At the r²SCAN+rVV10 level, bis(acetylacetonato)dicarbonylruthenium adsorbed on a full inhibitor layer of (dimethylamino)trimethylsilane (bound by SiMe3(NMe2) + H* → SiC3H9* + C2H7N; 0.7 per nm²) on methylated a-SiO2 representing SiOCH, with surface densities of 2.8 nm⁻² for Si-CH3 and 1.4 nm⁻² for OH (1.45 nm² cell) (remark: one patch of a glass that a learned potential made; the slab may have a lower form) shows a shortest distance from the molecule's O to an inhibitor's H of 2.53 Å, a height of the precursor's Ru above the undisturbed layer's top heavy atom of 0.9 Å and a net Bader charge of the adsorbed molecule of 0.01 e. At the HSE06 ΔSCF on r²SCAN+rVV10 geometries level, a C atom (bonded to H and 2 C, and to Al of the surface) of intact adsorbed MgCp2 on amorphous Al2O3 surface with OH at an areal density of 7.2 nm⁻² (coverage 0.90 per nm²) (remark: not checked against measurements; one small patch, and a learned potential made the glass; the surface is metastable, as it has a lower form; partly dissociated, with a bond stretched by over 18%; a bond of the surface opens) shows a core-level C 1s binding-energy shift (relative to C bonded to H, 2 C and Mg in gaseous MgCp2) of -1.61 eV. According to HSE06 hybrid DFT, a missing Si atom in β-trisilicon tetranitride (net spin 0 μB at charge -2 and 1 μB at charge -3) (remark: a lower electronic state was found; such values missed their lab check) has a relaxation energy (charge -2, from the geometry of charge -3) of 2.31 eV and a relaxation energy (charge -3, from the geometry of charge -2) of 3.06 eV. According to DFT-LDA, layered hexagonal AlN alloyed with Er (33.3% of the cation sublattice), flat layers imposed (stress-free, one quasi-random Al32Er16N48 cell) (remark: the same calculation in HSE06 missed its lab check; 4f levels left out) has a calculated band gap (counting any defect levels) of 1.35 eV. According to ωB97X-D3(BJ), gaseous BOCl⁻ (doublet, anion of: chlorooxoboron) has a zero-point energy of 0.153 eV. According to r²SCAN ΔSCF on r²SCAN+rVV10 geometries, a surface Si atom (bonded to 2 Si and 3 Ti, and to Pt of the adsorbate; 0.2 Å above the adsorbate-free surface's top heavy atom; one of 2 alike) beside intact adsorbed Pt(MeCp)Me3 on bare C54-phase TiSi2(001) (coverage 0.64 per nm²) (remark: its lab check passed, but had no case like this; the thin slab distorts; the surface is metastable, as it has a lower form; partly dissociated, with a bond stretched by over 18%; at best metastable, as a reacted form is lower) has a core-level Si 2p3/2 binding energy (from the Fermi level, calibrated to one measured line) of 99.21 eV, a core-level Si 2p3/2 binding-energy shift (relative to the substrate's own line) of 0.23 eV, an initial-state part of the Si 2p3/2 shift (relative to the substrate's own line) of 0.26 eV and a final-state (screening) part of the Si 2p3/2 shift (relative to the substrate's own line) of -0.03 eV. According to RPBE//rev-vdW-DF2, bond cleavage in CH3C(CH2)CH3* yielding CH3C(CH2)CH2* + H* on ε-TaN(10-11) terminated by N atoms has an activation barrier from the adsorbed reactant of 0.56 eV and an energy of the transition state relative to the gas-phase reactant of -0.01 eV. According to r²SCAN ΔSCF on r²SCAN+rVV10 geometries, a Zr atom (in Cl3Zr; bonded to 3 Cl, and to 4 Si and 3 Co of the surface) of reacted ZrCl4 (split into Cl3Zr (on Co and Si) and Cl (on Co and Si)) on Si-terminated bare CoSi2(111) surface (outermost trilayer Si-Co-Si) (coverage 0.91 per nm²) (remark: not checked against measurements; other products may be lower; less sure for a transition metal in a compound) has a core-level Zr 3d5/2 binding-energy shift (relative to Zr bonded to 4 Cl in gaseous ZrCl4, after adding the adsorbate-free surface's work function) of -3.82 eV, an initial-state part of the Zr 3d5/2 shift (relative to Zr bonded to 4 Cl in gaseous ZrCl4, after adding the adsorbate-free surface's work function) of -0.51 eV and a final-state (screening) part of the Zr 3d5/2 shift (relative to Zr bonded to 4 Cl in gaseous ZrCl4, after adding the adsorbate-free surface's work function) of -3.31 eV. According to ωB97X-D3(BJ), gaseous AlH(NMe3) (name: hydrido(trimethylamine)aluminium) has a Hirshfeld charge on the Al atom of -0.02 e, a Hirshfeld charge on the lone H on the central Al of -0.23 e and a Hirshfeld charge on the trimethylamine ligand of 0.25 e. At the PBE0-D3(BJ) level, the gas-phase reaction ScCp2(NHtBu) → ScCp2 + NHtBu shows a Sc-N distance to the leaving ligand in the reactant of 2.011 Å, a total Wiberg-Mayer bond order to the leaving ligand of 0.96, a relaxed force constant of the bond that breaks of 231 N/m, a Bader charge on the leaving ligand in the reactant of -0.62 e and an electronic dissociation energy to unrelaxed fragments of 381 kJ/mol. At the B3LYP-D4/C-PCM with no outer waters level, the water-solvated [CrF2(H2O)3] complex (square pyramidal, quintet) shows a highest harmonic wavenumber of 3841 cm-1. According to rev-vdW-DF2, an ordered monolayer of the carboxylic acid C19H38O2 (R-COOH → RCOO* + ½ H2, R = octadecyl) on bare Cu(100) substrate (4.51 molecules per nm², 2 per cell) (remark: this kind of calculation missed its lab check; such changes were mostly too negative) has a change in work function on coating of -0.78 eV.